Calculated properties

HSE06 gives Co at an interstitial site in diamond cubic Si [Fd3̄m, cubic] (overall spin moment 2 μB when the defect charge is +1, 1 μB when it is 0) (remark: the spin is unsure) a (+/0) donor level above the valence band of 1.12 eV and a (+/0) donor level below the conduction band of 0.02 eV. In experiments on Si (Fd-3m), the defect level above the valence band is 0.31 eV (for Co, donor, assigned to interstitial Co, site assignment unconfirmed).